Simulation summary

| compound | system | theory | remark | result |
|---|---|---|---|---|
| model 2 of the a-SiO$_{2}$/a-InGaZnO$_{4}$ interface with a nearby O vacancy and added S | at a depth of 2.3 Å in amorphous InGaZnO$_{4}$ from interface 1 | HISS | one site in one model; the defect moves or rebonds away from this site; an unsure charge correction; a lower structure may be missing; includes a wider rearrangement of the stack; not checked against measurements | passivation reaction energy (negative if exothermic) exchanging atoms with orthorhombic S8 (Fermi level at mid-gap of amorphous InGaZnO4) 2.04 eV; passivation reaction energy (negative if exothermic) from H2S, releasing H2 (Fermi level at mid-gap of amorphous InGaZnO4) 2.54 eV |
| near-interface O vacancy with S incorporated in an amorphous Al$_{2}$O$_{3}$/bixbyite In$_{2}$O$_{3}$(001) stack | at a depth of 0.0 Å from interface 1 in bixbyite In$_{2}$O$_{3}$ | HISS | one site in one model; not checked against measurements | passivation reaction energy (negative if exothermic) exchanging atoms with orthorhombic S8 (Fermi level at mid-gap of bixbyite In2O3) -0.22 eV; passivation reaction energy (negative if exothermic) from H2S, releasing H2 (Fermi level at mid-gap of bixbyite In2O3) 0.27 eV |
| a Si dangling bond (backed by two Ge and one Si) with added S near the interface of HfO2/SiO2 on Si0.75Ge0.25(001) strained to Si | 0.6 Å into the Si0.75Ge0.25 from interface 4, the lower (001) face of Si0.75Ge0.25 against SiO2 | HSE06 | one site in one model; the site was built around H, so may be tight; a lower structure may be missing; the passivant also bonds to other atoms; not checked against measurements | passivation reaction energy (negative if exothermic) exchanging atoms with orthorhombic S8 (Fermi level at mid-gap of Si0.75Ge0.25) -0.90 eV; passivation reaction energy (negative if exothermic) from H2S, releasing H2 (Fermi level at mid-gap of Si0.75Ge0.25) -0.47 eV |